DFT results

| Formula | Case | Method | Remark | Result |
|---|---|---|---|---|
| near-interface interstitial H atom in the SiO<sub>2</sub>-on-GaN(1-100) stack | host a-SiO<sub>2</sub>, depth from interface 1: 2.1 Å, bonded neighbors: 1 O at q = +1, 1 Ga at q = -1 | hybrid DFT (HSE06) | one site in one model | total spin magnetic moment (q = +1) 0.00 μ_B; nearest-neighbour distance of the H atom (H–O), q = +1 1.010 Å; intrinsic atomic orbital charge, H atom, q = +1 0.39 e |
| single-layer WS<sub>2</sub> nanosheet | one impact of a neutral 5 eV Cl atom, normal incidence, impact parameter 0.49 Å to a topmost S and 1.42 Å to W at 1.6 Å below the top, T = 0 K | r²SCAN molecular dynamics | one trajectory, not a mean | largest depth attained by Cl along the inward normal from the uppermost host atom (negative above it) -1.33 Å; smallest projectile–S internuclear distance during the collision 1.72 Å; smallest projectile–W internuclear distance during the collision 3.19 Å; maximum E<sub>recoil</sub> over all S atoms of the slab 2.16 eV; maximum E<sub>recoil</sub> over all W atoms of the slab 0.65 eV |